DFT results

AsIn₃P₂ (P4̄m2, no. 115), P4̄m2 site ordering, fraction of unlike pairs = 44% | GFN1-xTB (tight binding) | bulk modulus: 63 GPa
La₂NiPdPt₈ (P6/mmm, no. 191), +1% equibiaxial strain in (101̄0) | PET-OMAD-S (machine-learned potential) | E_strain: 2.979 meV atom⁻¹ | mean in-plane normal stress in the tension-positive convention: 2.627 GPa
GeSe₂ (I4̄2d, no. 122), +0.8% equibiaxial strain in (001) | TASK | CBM effective mass: 0.82 m_0
MnTiF6 (Fm-3m) | DFT (LDA) | bulk modulus: 99 GPa